argyrodite BrLi6O5P, +1.5% biaxial strain in the (001) plane | DFT-r2SCAN | energy relative to the unstrained cell 1.450 meV/atom | mean in-plane stress, positive in tension 1.731 GPa
BaBr6LaNa (space group P3), -1% biaxial strain in the (0001) plane | PET-MAD-S 1.6 (machine-learned potential) | energy relative to the unstrained cell 0.835 meV/atom | mean in-plane stress, positive in tension -0.437 GPa